Calculated properties

- NaAlSi (space group P4/nmm), neutral Na vacancy, 24-atom cell: SCAN (remark: doubtful) density of states within about 0.4 eV of the Fermi level 0.166 states/eV per atom
- ScHfPt6 (space group P4/mmm), v_Pt⁰ defect (next to 2 Hf, 8 Pt and 2 Sc), supercell of 32 atoms: SOGGA density of states within about 0.4 eV of the Fermi level 0.416 states/eV per atom
- Ti2C (space group I41/amd), N substituting for C, 1 in 8: HSE06 density of states within about 0.4 eV of the Fermi level 0.280 states/eV per atom
- ZrTi5C6 (space group P4/mmm), N_C defect (site 3 of 4), 1 in every 24 substituted: r²SCAN density of states within about 0.4 eV of the Fermi level 0.145 states/eV per atom